DFT results

When antisite Pt on the Sn sublattice (Pt_Sn) in SnPt2S6 (space group #12) (in the growth regime where the defect forms most readily) is calculated with r²SCAN+rVV10 with HSE06 band edges, the defect formation energy of the 0 charge state for E_F at the valence band edge is 0.06 eV.

We ran HSE06 on a chemically disordered alloy of HfO0.256S1.744 (space group #164) and found that its theoretical energy gap including spin-orbit interaction is 2.14 eV, its lowest direct bandgap E_g^dir at the computed k-points is 3.11 eV and its theoretical bandgap bowing coefficient b is 2.96 eV.

We ran r2SCAN on a random alloy of V0.5Hf0.5B2 (space group P6/mmm) and found that its alloy formation energy relative to the end members is 77.0 meV atom⁻¹, its symmetric Margules parameter W is 0.924 eV per shared site, its density ρ is 8.49 g cm⁻³ and its (V − V_Vegard)/V_Vegard is 1.3 %.

When the (100) surface of Sc4GeS2 (space group Cmcm) (ending in Sc4GeS2 over Sc4GeS2) is calculated with r2SCAN, the outward displacement of the outermost Sc atoms relative to the slab centre is -0.23 Å, the outward displacement of the outermost Ge atoms relative to the slab centre is 0.04 Å and the outward displacement of the outermost S atoms relative to the slab centre is 0.04 Å.

We ran HSE06 on V on Ru's site in Ru3Al2Si3 (space group P-1) (site 2i at 0.04 0.29 0.42) and found that its (2-/3-) level relative to the valence band maximum is 0.27 eV and its (2-/3-) level's depth below the conduction band minimum is 0.33 eV.

We ran HSE06 on substitutional F on the Se site (F_Se) in SnHgCu2Te2Se2 (space group #5) and found that its (+/0) level relative to the valence band maximum is 0.37 eV and its (+/0) level's depth below the conduction band minimum is 0.00 eV.

When an electron trapped by its own lattice distortion in SnPtCa2O6 (space group #14) is calculated with r2SCAN, the polaron binding energy is 0.21 eV, the level position below the CBM is 1.04 eV and the lattice distortion energy is 0.83 eV.

When a Ca-site vacancy (v_Ca) in VCa3N3 (space group #63) (Wyckoff site 4c, atomic coordinates 0, 0.11, 0.25) is calculated with r²SCAN with HSE06 band edges (remark: further charges may be stable), the unpaired electron count at charge -1 is 1 and the unpaired electron count at charge -2 is 0.00.

We ran r2SCAN on a neutral Hf-site vacancy (V_Hf) in In9HfLa2 (space group #123) (Hf-rich limit) and found that its formation energy is 0.53 eV.

We ran HSE06 on CrAlCl6 (space group #5) and found that its theoretical monolayer band gap is 4.19 eV.

When substitutional F on the S site (F_S) in wurtzite-stannite MgCu2SiS4 (crystallographic site 2a located at 0, 0.36, 0.89) is calculated with r²SCAN with HSE06 band edges, the ZPL of the conduction-band-to-defect transition (initial charge state 0) is 1.82 eV and the relaxation energy for electron capture in charge state 0 is 1.64 eV.

When substitutional Ge on the La site neighboring substitutional Hf on the La site (Ge_La–Hf_La) in hexagonal La2O3 is calculated with HSE06 (remark: the host may rearrange around Ge_La–Hf_La(-2)), the metastable (-/2-) level relative to the valence band maximum is 4.23 eV and the metastable (-/2-) level's depth below the conduction band minimum is 1.08 eV.

When the (100) surface of PbCsPSe4 (space group #62) (Cs-terminated, with Se beneath, from the bulk band edges) is calculated with HSE06, the electron affinity (EA) is 1.69 eV.

We ran r²SCAN+U on CaNi4O8 (space group R-3m) and found that its total magnetic moment per atom is 0.00 μB per atom.

We ran r2SCAN on the (110) surface of AuLi2Ge (space group #216) (AuLi2Ge-terminated, with AuLi2Ge beneath) and found that its outward displacement of the outermost Li atoms relative to the slab centre is 0.04 Å, its outward displacement of the outermost Au atoms relative to the slab centre is -0.28 Å and its outward displacement of the outermost Ge atoms relative to the slab centre is 0.09 Å.

As measured, In2O3 (Ia-3) has an ionisation energy of 8.15 eV. We ran r2SCAN on the (010) surface of In2O3 (space group Pbca) (ending in O over O and O, from the bulk band edges) and found that its ionization energy is 7.31 eV.

We ran r2SCAN on the (10-1) surface of Sn9TiO20 (space group #12) (terminated by 5 O, with TiSn9O10 beneath) and found that its filled surface-state position with respect to the VB maximum is 0.44 eV, its depth of empty surface states below the conduction band minimum is 0.15 eV and its half the trace of the surface stress tensor (tensile positive) is 0.7 N/m.

When a Br-site vacancy (V_Br) in CuSr2O2Br (space group #166) is calculated with HSE06 (remark: further charges may be stable), the (+/0) level relative to the valence band maximum is 2.78 eV and the (+/0) level's depth below the conduction band minimum is 1.40 eV.

When the (100) surface of fluorite-type GdH2 (terminated by 2 H, with Gd beneath and, on the other side, Gd-terminated, with 2 H beneath) is calculated with r2SCAN, the averaged surface energy E_surf is 1.61 J/m2 and the average isotropic surface stress (positive = tensile) is 1.0 N/m.

We ran r²SCAN+U+rVV10 on the (101) surface of CoPO3F·3H2O (space group #2) (O-terminated, with FH beneath, from the bulk band edges) and found that its electron affinity (EA) is 2.70 eV.

We ran r²SCAN with HSE06 band edges on substitutional Sb on the Sn site (Sb_Sn) in SnAg2GeS4 (space group #31) (in the growth regime where the defect forms most readily) and found that its defect formation energy of the +1 charge state for E_F at the valence band edge is -0.37 eV, its defect formation energy of the 0 charge state for E_F at the valence band edge is 0.96 eV and its defect formation energy of the -1 charge state for E_F at the valence band edge is 2.45 eV.

We ran HSE06 on the (001) surface of Sn2Pt2VSc (space group #31) (Pt-terminated, with ScVSn2 beneath, from the bulk band edges) and found that its ionization energy is 4.10 eV.

When substitutional As on the Se site (As_Se) in Hf2N2Se (space group #194) is calculated with r²SCAN with HSE06 band edges, the (+/0) level relative to the valence band maximum is 0.01 eV, the (+/0) level's depth below the conduction band minimum is 1.46 eV, the (0/-) level relative to the valence band maximum is 0.45 eV and the (0/-) level's depth below the conduction band minimum is 1.02 eV.

When Al on Mg's site in MgCd4S5 (space group I-4) is calculated with HSE06, the (+/0) level relative to the valence band maximum is 2.54 eV and the (+/0) level's depth below the conduction band minimum is 0.04 eV.

When K vacancy in K5AgO2S (space group P4/mmm) (site 1a at 0 0 0, in the growth that favours it most) is calculated with r²SCAN+rVV10 with HSE06 band edges (remark: further charges may be stable), the formation energy with the Fermi level at midgap is 0.95 eV.

When substitutional Sb on the Ge site (Sb_Ge) in MgGeTeO6 (space group #163) (assuming phase equilibrium with the bulk decomposition products) is calculated with r²SCAN with HSE06 band edges (remark: further charges may be stable), the defect formation energy of the +1 charge state for E_F at the valence band edge is -1.92 eV and the defect formation energy of the -1 charge state for E_F at the valence band edge is 7.14 eV.

When the (-112) surface of triclinic NiBiO3 (terminated by 2 O, with 2 O and O beneath) is calculated with r²SCAN+U, the local moment on the nickel atoms nearest the surface is 1.62 Bohr magnetons.

We ran r2SCAN on the (101) surface of CuYOSe (space group #129) (Se-terminated, with CuO beneath) and found that its E_surf is 0.88 J/m2.

When an O-site vacancy (V_O) in Zn4O9As2 (space group #14) (4e site (0.49, 0.17, 0.01)) is calculated with DD-RSH-CAM (remark: further charges may be stable), the (2+/0) level relative to the valence band maximum is 4.31 eV and the (2+/0) level's depth below the conduction band minimum is 1.41 eV.

When SnSiO3 (space group #148) is calculated with r²SCAN+rVV10, the theoretical monolayer band gap is 4.10 eV, the theoretical E_g,dir (monolayer) is 4.34 eV and the theoretical monolayer band gap with spin-orbit coupling is 4.09 eV.

When the (100) surface of Co2Sc3Ge3 (space group #63) (Co2Sc3Ge3-terminated, with Co2Sc3Ge3 beneath) is calculated with r2SCAN, the E_surf is 1.86 J/m2.

When the (001) surface of GeTe2O6 (space group #14) (terminated by half a plane of O, with half a plane of Ge, half a plane of O and O beneath, from the bulk band edges) is calculated with r2SCAN, the electron affinity (EA) is 3.44 eV.